DFT results

We ran r2SCAN+rVV10 on La$_{8}$Bi$_{5}$As in I$\bar{4}$ and found that its number of 6p electrons per bismuth atom in filled states is 3.6, its barycentre of the filled part of the Bi 6p band referenced to the Fermi energy is -2.49 eV, its number of 4s electrons per arsenic atom in filled states is 1.5, its barycentre of the filled part of the As 4s band referenced to the Fermi energy is -10.62 eV, its number of 4p electrons per arsenic atom in filled states is 3.7 and its barycentre of the filled part of the As 4p band referenced to the Fermi energy is -2.78 eV.
When LaRh4In in F-43m is calculated with r2SCAN, the number of 5s electrons per indium atom in filled states is 1.1, the barycentre of the filled part of the In 5s band referenced to the Fermi energy is -5.74 eV, the number of 5p electrons per indium atom in filled states is 1.8 and the barycentre of the filled part of the In 5p band referenced to the Fermi energy is -3.09 eV.